Simulation summary

| Crystal | Symmetry | Case | Functional | Remark | Result |
|---|---|---|---|---|---|
| TaNbCo2Ge2 | P-4m2 | - | DFT-PBEsol | - | volume 15.0 Å³ per atom |
| ordered PbSe0.8Te0.2 | R-3m | at 6 GPa | PET-MAD-S 1.6 (machine-learned potential) | - | lowest optical phonon at the zone centre (negative if imaginary) 36.89 cm⁻¹ |
| SnZnSe2 | R3m | at 1 GPa | N12-SX | - | computed smallest direct gap 1.106 eV |
| KRbBr2F2 | I4mm | - | HSE12s | - | computed band gap 3.51 eV |
| Pb2SnSTe2 | P3m1 | at 6 GPa | CHGNet 0.3.0 (machine-learned potential) | - | volume 28.0 Å³ per atom |
| KH2I | Pmmn | - | BEEF-vdW | doubtful: it relaxed to a cell whose proportions differ from the given one's by over 8% | computed band gap 4.14 eV |
| YSc5WO12 | P1 | -1% biaxial strain in the (001) plane | DD-r2SCANH | - | computed band gap 5.43 eV |
| ZnGePAs | R3m | at 1 GPa | DFT-PBEsol | - | lowest optical phonon at the zone centre (negative if imaginary) 63.15 cm⁻¹ |
| CGe2Si2 | R3m | - | PET-OMAD-S (machine-learned potential) | - | elastic constant C44 44.23 GPa; Poisson's ratio (Hill average) 0.281; Vickers hardness (empirical estimate) 7.682 GPa; longitudinal speed of sound in a polycrystal 6.256 km/s; transverse speed of sound in a polycrystal 3.454 km/s; elastic Debye temperature 449.0 K |
| KHfF5 | Immm | - | DFT-PBEsol | - | shear modulus (Hill average) 12.77 GPa; Young's modulus (Hill average) 33.67 GPa; Poisson's ratio (Hill average) 0.319; longitudinal speed of sound in a polycrystal 3.579 km/s; transverse speed of sound in a polycrystal 1.847 km/s |
| LaScSe2 | R3m | - | DFT-r2SCAN | - | energy of formation -2.00 eV per atom |
| NbP2 | C2/m | -1% biaxial strain in the (001) plane | DFT-HSE06 | - | computed band gap 0.00 eV |
| RbNa2As | Fm-3m | - | SevenNet-l3i5 (machine-learned potential) | - | energy of formation -0.33 eV per atom |
| Te2Se | P63mc | +1% uniaxial strain along [1-100] | r2SCAN+D3(BJ) | - | volume 30.5 Å³ per atom |
| TaNb2 | Cmcm | - | DFT-PBEsol | - | volume 17.6 Å³ per atom |
| HfTa2C2 | Immm | - | WC | - | density of states within about 0.4 eV of the Fermi level 0.309 states/eV per atom |